Simulation summary

| Compound | Method | Remark | Refractive index at a wavelength of 633 nm |
|---|---|---|---|
| a-In29.4Ga7.3Zn4.1O59.2 | r2SCAN with HSE06's shift | a learned potential made the glass | 2.104 |
| a-Al29.4Mg10.1La2.5O58 | r2SCAN with HSE06's shift | a learned potential made the glass | 1.697 |
| a-Sn20.6Zn19O60.3 | r2SCAN with HSE06's shift | a learned potential made the glass | 2.058 |
| a-Zn28.3Sn10.5Al4.8O56.4 | r2SCAN with HSE06's shift | a learned potential made the glass | 2.003 |